Computed values

At the r2SCAN with spin–orbit coupling level, AuFr3S2 [R-3c] shows an energy separation of the spin-split valence bands of 0.00 meV, a linear-in-k valence-band spin-splitting parameter of 0.00 eV Å, a spin-orbit-induced spin splitting in the conduction band of 0.00 meV and a CB spin-splitting coefficient α of 0.00 eV Å.
At the r2SCAN+U level, Np3AcRb4O12 [C2/m] shows an average partial charge on rubidium by Bader partitioning of 0.85 e, an average partial charge on actinium by Bader partitioning of 2.32 e, an average partial charge on neptunium by Bader partitioning of 2.78 e and an average partial charge on oxygen by Bader partitioning of -1.17 e.
According to r²SCAN, Fe8ZrMg3 [R3m] has a Zr 4d contribution to N(E_F) in states per eV per Zr atom of 0.67 and a Fe 3d contribution to N(E_F) in states per eV per Fe atom of 0.75.
At the r2SCAN+rVV10 level, Sn2Au3Sb2 [C2/m] shows an E_f of -0.07 eV atom⁻¹.